At the r2SCAN+D3(BJ) level, VPtSSe3 (Pm) shows a min. optical phonon freq. at Γ (imag. as negative) of 96.36 cm^-1.
At the DFT-PBEsol level, ScTl2InCl6 (R3) (+3% uniaxial strain along [1-100]) shows a min. optical phonon freq. at Γ (imag. as negative) of 30.39 cm^-1, an average electronic part of the relative permittivity of 4.113 and a directionally averaged long-wavelength refractive index of 2.028.